PBE0-D3(BJ) on r2SCAN+rVV10 geometries run on amorphous InGaZnO4, reaction In-O + NH3 → In-NH2 + H-O of one molecule with one In-O bond, at one 2.14 Å bond picked as typical, with the attacked In bonded to 6 O, and the leaving O to 1 Ga and 2 In at angles of 120° and 131° to the bond (remark: a learned potential made the glass) finished: theoretical gap of the cell at Γ (before the molecule comes) = 3.34 eV, theoretical gap of the cell at Γ (with the molecule beside it, before it reacts) = 3.30 eV, theoretical gap of the cell at Γ (at the transition state) = 3.38 eV, theoretical gap of the cell at Γ (in the product) = 3.43 eV
PBE0-D3(BJ) on r2SCAN+rVV10 geometries run on non-crystalline Nb2O5, reaction Nb-O + NH3 → Nb-NH2 + H-O of one molecule with one Nb-O bond, at one 2 Å bond picked as typical, with the attacked Nb bonded to 6 O, and the leaving O to 2 Nb at an angle of 148° to the bond (remark: a learned potential made the glass) finished: theoretical gap of the cell at Γ (before the molecule comes) = 4.87 eV, theoretical gap of the cell at Γ (with the molecule beside it, before it reacts) = 4.90 eV
r2SCAN+rVV10 run on non-crystalline Al2SiO5, reaction Al-O + H2 → Al-H + H-O of one molecule with one Al-O bond, at one 1.74 Å bond picked as typical, with the attacked Al bonded to 4 O, and the leaving O to 3 Al at angles of 100° and 129° to the bond (remark: a learned potential made the glass; the attacked bond doesn't fully break; a higher saddle may lie on the way) finished: theoretical gap of the cell at Γ (at the transition state) = 4.42 eV
PBE0-D3(BJ) on r2SCAN+rVV10 geometries run on Si-rich hydrogenated amorphous silicon nitride (a-SiN:H, 13 at.% H, Si52N56H16 supercell), reaction Si-Si + NH3 → Si-NH2 + H-Si of one molecule with one Si-Si bond, at one 2.37 Å bond picked for a low product, with the attacked Si bonded to 3 N and 1 Si, and the leaving Si to 3 N and 1 Si at angles of 98°, 98° and 117° to the bond (remark: the glass is a bond-switching model) finished: theoretical gap of the cell at Γ (before the molecule comes) = 3.99 eV, theoretical gap of the cell at Γ (with the molecule beside it, before it reacts) = 3.89 eV, theoretical gap of the cell at Γ (at the transition state) = 3.37 eV, theoretical gap of the cell at Γ (in the product) = 3.99 eV
r2SCAN+rVV10 run on non-crystalline TiO2, reaction Ti-O + H2S → Ti-SH + H-O of one molecule with one Ti-O bond, at one 1.96 Å bond picked as typical, with the attacked Ti bonded to 6 O, and the leaving O to 3 Ti at angles of 99° and 102° to the bond (remark: a learned potential made the glass; the attacked bond doesn't fully break) finished: theoretical gap of the cell at Γ (at the transition state) = 2.07 eV, theoretical gap of the cell at Γ (in the product) = 2.10 eV
r2SCAN+rVV10 run on non-crystalline Hf2Si2O5N2, reaction Si-O + HCl → Si-Cl + H-O of one molecule with one Si-O bond, at one 1.6 Å bond picked for a low transition state and for a low product, with the attacked Si bonded to 3 O and 1 N, and the leaving O to 1 Si and 1 Hf at an angle of 137° to the bond (remark: a learned potential made the glass) finished: theoretical gap of the cell at Γ (before the molecule comes) = 3.23 eV, theoretical gap of the cell at Γ (with the molecule beside it, before it reacts) = 3.24 eV
PBE0-D3(BJ) on r2SCAN+rVV10 geometries run on amorphous SiC:H with a hydrogen content of 42 at.% (simulation cell Si40C44H60), reaction Si-C + HCl → Si-Cl + H-C of one molecule with one Si-C bond, at one 1.95 Å bond picked as typical, with the attacked Si bonded to 1 H and 3 C, and the leaving C to 4 Si at angles of 108°, 109° and 110° to the bond (remark: the glass is a bond-switching model; the highest of 2 saddles; a higher saddle may lie on the way) finished: theoretical gap of the cell at Γ (at the transition state) = 3.96 eV
PBE0-D3(BJ) on r2SCAN+rVV10 geometries run on BPSG oxide with atomic ratios B/Si = 3/14 and P/Si = 2/14 (simulation cell Si28B6P4O75), reaction B-O + HBr → B-Br + H-O of one molecule with one B-O bond, at one 1.36 Å bond picked as typical, with the attacked B bonded to 3 O, and the leaving O to 1 B and 1 Si at an angle of 137° to the bond (remark: the glass is a bond-switching model; the attacked bond doesn't fully break) finished: theoretical gap of the cell at Γ (at the transition state) = 6.62 eV, theoretical gap of the cell at Γ (in the product) = 6.76 eV
r2SCAN+rVV10 run on non-crystalline Zr2Al2O7, reaction Al-O + HCl → Al-Cl + H-O of one molecule with one Al-O bond, at one 1.83 Å bond picked for a low product, with the attacked Al bonded to 5 O, and the leaving O to 2 Al and 1 Zr at angles of 111° and 127° to the bond (remark: a learned potential made the glass; the molecule splits at another bond first; the attacked bond doesn't fully break) finished: theoretical gap of the cell at Γ (in the product) = 3.80 eV